Computed values

[RPBE//rev-vdW-DF2] the reaction CCCHO* → CHCC* + O* on Rh(211): activation barrier from the adsorbed reactant = 1.18 eV
[RPBE//rev-vdW-DF2] elementary step CH₃CH₂CH₂* → CH₃CHCH₂* + H* at the Al/Ir-terminated (110) surface of IrAl: activation barrier from the adsorbed reactant = 0.62 eV
[optB88-vdW//rev-vdW-DF2] elementary step SiH₃* → SiH₂* + H* at the Co/Si-terminated (110) surface of CoSi₂ (remark: the same calculation in rev-vdW-DF2 missed its lab check): activation barrier from the adsorbed reactant = 0.20 eV
[optB88-vdW//rev-vdW-DF2] reaction Ru(chd)(CO)3* → Ru(chd)(CO)2* + CO* on Ru(0001) precovered with 7.5 O per nm², 1.59 nm² cell, chd: 1,3-cyclohexadiene (remark: the same calculation in rev-vdW-DF2 missed its lab check on clean surfaces' barriers): activation barrier from the adsorbed reactant = 0.41 eV, energy of the transition state relative to the gas-phase reactant = -2.01 eV, energy of the transition state less that on the clean surface, both relative to the gas = 1.33 eV
[optB88-vdW//rev-vdW-DF2] TiNF₃* dissociation into TiF₃* and N* on the N/Ti-terminated TiN(100) surface (remark: the same calculation in rev-vdW-DF2 missed its lab check; the saddle has no imaginary mode on a rigid slab; the top lies below the separated reactants or products): activation barrier from the adsorbed reactant = 2.69 eV
[RPBE//rev-vdW-DF2] the reaction HCOOH* → CHOH* + O* on Mo(110) precovered with 10.7 O per nm², 1.12 nm² cell (remark: the layer rearranges into a lower form than its reference; the layer has a lower arrangement that the search missed; the barrier may be far too high, as the path may not begin at the reactant's lowest pose; counts from the reactant's rearranged layer; the top may be too high, as its layer is in a higher form than the reactant's): activation barrier from the adsorbed reactant = 1.41 eV
[rev-vdW-DF2] the reaction SiF2* → SiF* + F* on Si-terminated C49-TiSi2(021) (axes a < c < b) (remark: this method missed its lab check): activation barrier from the adsorbed reactant = 0.76 eV, energy of the transition state relative to the gas-phase reactant = -1.15 eV
[r²SCAN+rVV10//rev-vdW-DF2] decomposition of adsorbed SiH₂Cl to adsorbed SiHCl and adsorbed H on silicon-terminated TiSi(210) (indexed with b < c < a) (remark: the same calculation in rev-vdW-DF2 missed its lab check): activation barrier from the adsorbed reactant = 0.31 eV
[optB88-vdW//rev-vdW-DF2] the reaction Nb(cyclo[CCHCHCHCH])* → Nb* + cyclo[CCHCHCHCH]* on Si-terminated NbSi2(10-12) (remark: the same calculation in rev-vdW-DF2 missed its lab check; the surface itself rearranges; a much lower path may exist; DFT didn't follow the whole path; the saddle is mainly another motion than the bond's breaking): activation barrier from the adsorbed reactant = 2.73 eV
[optB88-vdW//rev-vdW-DF2] reaction chain-C6* → CCCC* + C2* on Si-terminated MnP-type RhSi(011) (axes b < a < c), chain-C6: a chain of bare carbon atoms (remark: the same calculation in rev-vdW-DF2 missed its lab check): activation barrier from the adsorbed reactant = 1.68 eV
[RPBE//rev-vdW-DF2] Rh(CH₃)F₅* → RhF₅* + CH₃* on Al/Rh-terminated RhAl(110) (remark: the barrier may be far too high, as the path may not begin at the reactant's lowest pose; only an estimate, as no saddle converged): activation barrier from the adsorbed reactant = 1.15 eV
[r²SCAN+rVV10//rev-vdW-DF2] reaction Al(C₂H₅)F* → AlF* + C₂H₅* on Al-terminated γ-TiAl(110) (remark: the same calculation in rev-vdW-DF2 missed its lab check; the slab's lower magnetic state isn't used; the top lies below the separated reactants or products): activation barrier from the adsorbed reactant = 0.53 eV
[r²SCAN+rVV10//rev-vdW-DF2] decomposition of surface-bound SiCl₂F to SiClF* and Cl* on Ru/Si-terminated CsCl-type RuSi (110) (remark: the same calculation in rev-vdW-DF2 missed its lab check; the saddle is mainly another motion than the bond's breaking): activation barrier from the adsorbed reactant = 0.99 eV
[RPBE//rev-vdW-DF2] surface reaction Mo(NH)(OH)(ads) → Mo(OH)(ads) + NH(ads) on Mo/N-terminated β-Mo₂N(001): activation barrier from the adsorbed reactant = 1.35 eV
[optB88-vdW//rev-vdW-DF2] the reaction CH3CH* → CH3C* + H* on Co/Si-terminated CoSi(100) (remark: the same calculation in rev-vdW-DF2 missed its lab check): activation barrier from the adsorbed reactant = 0.68 eV
[rev-vdW-DF2] reaction Al(CH3CH(CH2)CH3)(iPr-amd)* → Al(CH3CH(CH2)CH3)* + iPr-amd* on Al/Ni-terminated NiAl(110), iPr-amd: N,N'-diisopropylacetamidinate (remark: this method missed its lab check; the saddle has no imaginary mode on a rigid slab; DFT didn't follow the whole path): activation barrier from the adsorbed reactant = 0.88 eV
[RPBE//rev-vdW-DF2] elementary step AlI₄* → AlI₃* + I* at the Al/Sc-terminated (111) surface of Al₃Sc (remark: further bonds break past the saddle): activation barrier from the adsorbed reactant = 0.29 eV
[RPBE//rev-vdW-DF2] MoO(OH)Br₂* → MoO₂Br₂* + H* on the Si-terminated (101̄1) surface of hexagonal MoSi₂: activation barrier from the adsorbed reactant = 0.78 eV
[rev-vdW-DF2] the reaction Si3H8* → SiH3SiHSiH3* + H* on Ni/Si-terminated NiSi(010) (axes b < a < c) (remark: this method missed its lab check; an adsorbate has partly split; further bonds break past the saddle): activation barrier from the adsorbed reactant = 0.19 eV
[rev-vdW-DF2] dissociation of adsorbed SiCl₃CH₂CHCH₂ into adsorbed SiCl₂CH₂CHCH₂ and an adsorbed Cl atom on Ni-terminated δ-Ni₂Si(100) (axes b < a < c) (remark: this method missed its lab check): activation barrier from the adsorbed reactant = 0.35 eV, energy of the transition state relative to the gas-phase reactant = -1.40 eV
[r²SCAN+rVV10//rev-vdW-DF2] CH₃C(O)₂CHC(CH₃)O* dissociation into CH₃C(CH)O* and CH₃C(O)O* on Ir(211) (remark: the same calculation in rev-vdW-DF2 missed its lab check): activation barrier from the adsorbed reactant = 0.28 eV
[RPBE//rev-vdW-DF2] reaction CH3* → CH2* + H* on Si-terminated ZrSi2(021) (axes c < a < b): activation barrier from the adsorbed reactant = 1.14 eV
[rev-vdW-DF2] *Al(CH₃)Cl → *Al(CH₃) + *Cl over Co(0001) (remark: this method missed its lab check): activation barrier from the adsorbed reactant = 0.01 eV
[rev-vdW-DF2] *CH₂C → *CHC + *H over W(110) (remark: this method missed its lab check): activation barrier from the adsorbed reactant = 0.18 eV